Simulation summary

With HSE06, we obtain for a (101)-oriented surface of RuNb₂Ta₂ (space group #139) (9.4 Å thick film) a calculated band-gap energy of 0.00 eV.
Calculations on a (001)-oriented surface of Sr₃SiO (space group #62) (14.1 Å thick film) with mBEEF yield an electron affinity (EA) of 1.65 eV.
Calculations on NiPt₂PdGe₂ (space group #156) with PBEsol yield a softest optical mode frequency at q = 0 (negative if unstable) of 85.28 1/cm.
With PBEsol, we obtain for CuNi₄CoW₂ (space group #123) a DOS near E_F (about ±0.4 eV) of 1.567 states/eV per atom.
Calculations on a (101)-oriented surface of PtRu₂Sc₃ (space group #123) (12.2 Å thick film) with MACE-MPA-0 (machine-learned potential) yield a surface energy σ of 2.03 J/m2.
With HSE06, we obtain for CuNi₄Zr (space group #216) a DOS near E_F (about ±0.4 eV) of 0.399 states/eV per atom.
With PBEsol, we obtain for a bismuth substitutional on platinum (site 4 of 4) in a sheet of Pt₄S₃Se₅ (8.33% Bi substitution) (remark: doubtful) an electron affinity (EA) of 4.78 eV.
With TASK, we obtain for a (100) surface slab of Zn₂BeTe₃ (thickness ≈ 8 Å, indexed as {110} in the underlying cubic cell, Se substituted for the outermost Te) an electron affinity (EA) of 2.69 eV.
With PBEsol, we obtain for a (101̄0)-oriented surface of Ru₃Nb₂Ti (space group #164) (7.6 Å thick film) a work function φ of 3.96 eV.
With r2SCAN, we obtain for Al₅Ni₂Rh₂Ir (space group #160) a calculated band-gap energy of 0.00 eV.
With HSE06, we obtain for a (100)-oriented surface of GaIn₄P₅ (space group #82) (13.7 Å thick film) a mean NN distance of 2.466 Å, a slab thickness d between the centres of the outermost atoms of 13.24 Å and a minimum distance between any two atoms of 2.281 Å.
With MS-B86bl, we obtain for neutral oxygen in an interstitial position in CaSb₃ (space group #12) (32-atom supercell, Sb-rich conditions) (remark: doubtful: it includes the strain energy of another functional's geometry) a formation energy of -2.43 eV.